Calculated properties

Formula & System & Theory & Remark & Molecular adsorption energy (negative if bound) [eV] \\
\hline
a-SiO₂ with an OH site density of 4.1 sites/nm² & bis(cyclopentadienyl)dihydridomolybdenum adsorbed on a full inhibitor layer of acetic acid (bound by AcOH + OH* → C2H3O2* + H2O; 3.4 per nm²), less one molecule per cell,, 1.45 nm² cell & HSE06-D3(BJ)//r²SCAN+rVV10 & not checked against measurements; one patch of a glass that a learned potential made; the slab has a lower form & -0.69 \\
pristine TiN(100) & H2 adsorbed on a full inhibitor layer of 1,2,4-triazole (bound by triazole → C2H2N3* + ½ H2; 5.6 per nm²), 1.78 nm² cell & optB88-vdW//r²SCAN+rVV10 & r2SCAN+rVV10 missed its lab check on layers' densities and losses & -0.08 \\
AlN(0001) with every outermost Al atom capped by NH₂ or NH₃ in a 3:1 ratio, after MoOF₄ reacts at N-H* to give N-MoOF₃* and HF & H2 adsorbed, 1.00 nm² cell & optB88-vdW//r²SCAN+rVV10 & not checked against measurements; the polar slab has an unscreened field; the precursor's own reaction is doubtful; the reference surface relaxed to a lower form & -0.07 \\
OH-covered wurtzite CoO(0001) (5.7 bridging OH/nm²) as a model for the native oxide on Co & HfCl4 adsorbed on a full inhibitor layer of 3-hexyne (bound by hexyne + H* → C6H11*; 2.8 per nm²), less one molecule per cell,, 1.40 nm² cell & HSE06-D3(BJ)//r²SCAN+rVV10 & not checked against measurements; includes a rearrangement of the surface & -3.36 \\
clean Ir(111) & tetrakis(dimethylamido)hafnium adsorbed on a full inhibitor layer of aniline (bound by aniline → aniline*; 1.3 per nm²), 1.59 nm² cell & optB88-vdW//r²SCAN+rVV10 & not checked against measurements & -1.36 \\
clean Cu(111) & bis(diethylamino)silane adsorbed on a full inhibitor layer of aniline (bound by aniline → C6H6N* + ½ H2; 5.4 per nm²), less one molecule per cell,, 1.48 nm² cell & optB88-vdW//r²SCAN+rVV10 & not checked against measurements & -0.80 \\
a-Al₂O₃ with an OH site density of 7.2 sites/nm² & GaCl3 adsorbed on a full inhibitor layer of aniline (bound by aniline + OH* → C6H6N* + H2O; 4.5 per nm²), 1.11 nm² cell & HSE06-D3(BJ)//r²SCAN+rVV10 & not checked against measurements; one patch of a glass that a learned potential made; the slab has a lower form & -0.64 \\
clean Ru(0001) & tricarbonyl(trimethylenemethane)ruthenium adsorbed on a full inhibitor layer of diethyl disulfide (bound by Et2S2 → 2 C2H5S*; 2.5 per nm²), 1.57 nm² cell & optB88-vdW//r²SCAN+rVV10 & not checked against measurements & -0.51 \\
hydroxylated monoclinic HfO2(-111), with 2.3 terminal OH and 2.3 bridging OH per nm² & HfCl4 adsorbed on a full inhibitor layer of butanethiol (bound by BuSH + OH* → C4H9S* + H2O; 3.8 per nm²), less one molecule per cell,, 1.31 nm² cell & HSE06-D3(BJ)//r²SCAN+rVV10 & not checked against measurements & -2.37 \\
amorphous Si₃N₄ with surface densities of 4.3 NH₂ and 4.3 NH per nm² & tricarbonyl(trimethylenemethane)ruthenium adsorbed on a full inhibitor layer of phenol (bound by phenol → C6H5O* + H*; 1.7 per nm²), less one molecule per cell,, 1.16 nm² cell & ωB97M-V//r²SCAN+rVV10 & not checked against measurements; one patch of a glass that a learned potential made; the slab has a lower form & -0.82 \\
amorphous MoO3 with 4.1 OH per nm² (a model of molybdenum's native oxide), carrying the product of MoOCl4 → MoOCl3* + Cl* & H2 adsorbed, 1.46 nm² cell & HSE06-D3(BJ)//r²SCAN+rVV10 & not checked against measurements; one patch of a glass that a learned potential made; the precursor's own reaction is doubtful & -0.04 \\
disordered RuO2 layer on Ru(0001), with 3.8 OH per nm² (a model of ruthenium's native oxide) & bis(cyclopentadienyl)cobalt adsorbed, 1.57 nm² cell & rev-vdW-DF2//r²SCAN+rVV10 & not checked against measurements; crowded by its periodic images; its electronic state is in doubt; one patch of a glass that a learned potential made; the adsorbed molecule is an ion & -2.16 \\
uncovered t-W₂N(001), β-Mo₂N prototype & tetrakis(dimethylamido)hafnium adsorbed, 1.46 nm² cell & rev-vdW-DF2//r²SCAN+rVV10 & not checked against measurements; its electronic state is in doubt; the slab has a lower form & -4.08 \\
Cu2O(100) with 5.6 bridging OH per nm² (a model of copper's native oxide), carrying the product of Ru(C6H6)(chd) → C12H13Ru* + H* (by C-H scission, and then H2O leaves to the gas, taking the surface's OH with it) & H2 adsorbed, 1.43 nm² cell & rev-vdW-DF2//r²SCAN+rVV10 & not checked against measurements; the precursor's own reaction is doubtful & -0.10 \\
(0001) facet of wurtzite-type ZnO bearing 5.6 bridging hydroxyl (OH) groups per square nanometer & tetrakis(dimethylamido)hafnium adsorbed on a full inhibitor layer of aniline (bound by aniline + OH* → C6H6N* + H2O; 4.9 per nm²), less one molecule per cell,, 1.44 nm² cell & r²SCAN+rVV10 & not checked against measurements; the polar slab has an unscreened field & -0.70 \\
Si(100)-(2×1):NH₂,H (one pair per dimer, NH₂ confined to one side of the dimer row) & bis(ethylcyclopentadienyl)ruthenium adsorbed on a full inhibitor layer of butanethiol (bound by BuSH + NH2* → C4H9S* + NH3; 3.4 per nm²), less one molecule per cell,, 1.18 nm² cell & HSE06-D3(BJ)//r²SCAN+rVV10 & not checked against measurements; crowded by its periodic images & -1.17 \\
hydroxylated m-ZrO₂(1̄11) with 4.5 bridging OH/nm² & tetrakis(dimethylamido)zirconium adsorbed on a full inhibitor layer of acetylacetone (enol) (bound by Hacac + OH* → C5H7O2* + H2O; 3.0 per nm²), 1.33 nm² cell & rev-vdW-DF2//r²SCAN+rVV10 & not checked against measurements & -0.55 \\
bare Ta(110) & bis(ethylcyclopentadienyl)ruthenium adsorbed on a full inhibitor layer of aniline (bound by aniline → C6H6N* + ½ H2; 2.4 per nm²), less one molecule per cell,, 1.23 nm² cell & r²SCAN+rVV10 & not checked against measurements & -2.54 \\
clean NiSi(010) (Pnma setting, b the shortest axis) & bis(ethylcyclopentadienyl)ruthenium adsorbed on a full inhibitor layer of butanethiol (bound by BuSH → C4H9S* + H*; 4.4 per nm²), 1.13 nm² cell & r²SCAN+rVV10 & not checked against measurements; the slab has a lower form & -0.83 \\
bare W(110) & NH3 adsorbed on a full inhibitor layer of aniline (bound by aniline → C6H6N* + ½ H2; 2.7 per nm²), 1.48 nm² cell & RPBE//r²SCAN+rVV10 & r2SCAN+rVV10 missed its lab check on layers' densities and losses; includes a rearrangement of the surface & 0.31 \\
pristine cubic TaN(100), distorted & (cyclopentadienyl)tris(dimethylamido)hafnium adsorbed, 1.54 nm² cell & r²SCAN+rVV10 & not checked against measurements; a structure isn't fully relaxed; includes a rearrangement of the surface; the ideal slab's distortion is peculiar to this cell & -3.82 \\
clean Mo(110) & MoF6 adsorbed on a full inhibitor layer of acetylacetone (enol) (bound by Hacac → C5H7O2* + ½ H2; 3.3 per nm²), 1.54 nm² cell & rev-vdW-DF2//r²SCAN+rVV10 & not checked against measurements; the adsorbed precursor is ionized, so this holds only at about one per cell & -1.38 \\
pristine NiAl(110) & butanethiol adsorbed, 0.92 nm² cell & RPBE//r²SCAN+rVV10 & not checked against measurements & 0.14 \\